Simulation summary

K2NiPbO4 [P2/m] by BEEF-vdW → net magnetic moment 0.2 μB per atom
AlGeTaO6 [P42nm] by r2SCAN meta-GGA → hole mass (harmonic mean over directions) 1.623 m_e, shear modulus (Hill average) 140.3 GPa, Young's modulus (Hill average) 353.7 GPa, elastic constant C11 336.0 GPa, elastic constant C12 199.6 GPa
Ga2Al4N3P3 [Cm] by AM05 → calculated smallest direct gap 0.348 eV
NiCuAl2 [Imm2], +3% biaxial strain in the (001) plane, other dimensions held by PET-OMat-S (machine-learned potential) → energy relative to the unstrained cell 21.57 meV/atom, mean in-plane stress, positive in tension 8.230 GPa
Al2Se3 [Imm2] by GLLB-SC (remark: doubtful) → mean electron effective mass 0.39 electron masses
Sc3InAl2N6 [Amm2] by HSE06 hybrid DFT → calculated band gap 1.8 eV
Mg2ZnAs2 [Ibam] by HSE06 hybrid DFT → calculated band gap 0.3 eV
TlZnSbBr6 [P312] by DFT-LDA → hole mass (harmonic mean over directions) 2.686 m_e
Sr2Ni4Mg3Zn3 [P6/mmm] by HSE06 hybrid DFT (remark: doubtful: it includes the strain energy of another functional's geometry) → energy relative to the Cmmm order 9.991 meV/atom
MnCo4Al2Cd [Pmmm] by PBEsol+SOC → density of states within about 0.2 eV of the Fermi level 0.674 states/eV per atom, largest spin moment on one atom 2.774 μB, largest orbital moment on one atom, in size 0.022 μB
Pt5Cu [Cmmm] by DFT (PBEsol) → density of states within about 0.2 eV of the Fermi level 1.036 states/eV per atom
ScTi3Bi2P2 [P-3m1], P3m1 order with 2% unlike pairs by r2SCAN+SOC → volume 20 Å³ per atom
Ba2Au6SiGe [P4mm], at 2 GPa by r2SCAN meta-GGA (remark: doubtful: the k-mesh, or the interpolation on it, may be too coarse) → density of states within about 0.2 eV of the Fermi level 0.453 states/eV per atom
CHN [I4mm], at 2 GPa by PET-OMAD-S+D3(BJ) (machine-learned potential) → volume 10 Å³ per atom
Ag4Au4Al [Cm] by r2SCAN meta-GGA → shortest distance from Ag to its first shell of neighbours 2.782 Å, longest distance from Ag to its first shell of neighbours 2.968 Å
Fe5Pb [P4/mmm] by MS1 → formation energy 0.2 eV per atom
CO2 [P42/mnm], at 1.5 GPa by r2SCAN+D3(BJ) → lowest optical phonon at the zone centre (negative if imaginary) 124.2 cm⁻¹
PdAu4Ag [F-43m] by SevenNet-l3i5 (machine-learned potential) (remark: without LO-TO splitting) → highest zone-center phonon frequency 232 cm⁻¹
Mn3FePt2 [P4/mmm] by r2SCAN meta-GGA → net magnetic moment 2.4 μB per atom
Sc3CuO [Cmcm], at 6 GPa by DFT (PBEsol) → density of states within about 0.2 eV of the Fermi level 0.843 states/eV per atom
Cs2NaTiCl6 [Fm-3m] by DFT-LDA → calculated band gap 0.0 eV
CdCr2VO6 [R3], +2% uniaxial strain along [11-20] by r2SCAN meta-GGA → volume 10 Å³ per atom
LiAs3O8 [C2/m] by rMGGAC → calculated band gap 2.3 eV
BaSnO3 [R-3] by rigid-ion Morse (force field) → shear modulus (Hill average) 44.00 GPa, Young's modulus (Hill average) 115.2 GPa, elastic constant C11 179.7 GPa, elastic constant C12 83.62 GPa, elastic constant C13 59.85 GPa, elastic constant C33 146.6 GPa [experiment: BaSnO3 (cubic, Pm-3m): shear modulus = 99.9 GPa (ceramic, 298 K, about 95% dense), Young's modulus = 244 GPa (ceramic, 298 K, about 95% dense)]